DFT results

formula & space group & case & functional & remark & change in the work function from the clean surface's [eV] \\
\hline
W & Im-3m & solute Mn on the (110) surface, unreconstructed, with the step along [1-11], on the vicinal (5 4 -1) surface with terraces 11.6 Å wide, one Mn per 8.2 Å of step, with Mn attached to the step as an adatom & PBEsol & converged only to about 0.04 eV & -0.12 \\